DFT results

Task: estimate the transition-state theory on rev-vdW-DF2//r2SCAN+rVV10 result for the reaction MoO2(acac)2 → C10H13MoO6* + H* (by C-H scission; MoO2(acac)2 = bis(acetylacetonato)dioxomolybdenum) at a full inhibitor layer of aniline (bound by aniline → C6H6N* + ½ H2; 2.6 per nm²), less one molecule per cell, on clean Mo(110) surface (1.54 nm² surface unit cell, gas-phase pressure of 10 Pa) (remark: not checked against measurements; its electronic state is in doubt; with estimated vibrations).
Answer: Arrhenius activation energy of the reaction from the adsorbed state (250 °C) 1.05 eV, log10 of the rate constant of the reaction from the adsorbed state in s⁻¹ (250 °C) 2.9, log10 of the reverse rate constant in s⁻¹ (250 °C) 5.9 and log10 of the reaction probability per collision (250 °C) 0.0

Q: What does LAK on r2SCAN geometries give for crystalline germanium (Fd-3m) doped to 1.4×10²¹ cm⁻³ with substitutional phosphorus (3.12 atomic percent) (periodic arrangement of neutral dopant atoms, undoped bulk r2SCAN cell dimensions, without spin-orbit coupling, E$_{CBM}$ evaluated at L) (remark: not checked against measurements)?
A: The band velocity relative to the undoped band's (corrected for the array's band folding, at the Fermi surface) is 0.98, the spectral weight kept by the unfolded band (at the Fermi surface) is 87 %, the share of the band on P (at the Fermi surface) is 8.2 % and the share of the band on the replaced atom before doping (at the Fermi surface) is 3.1 %.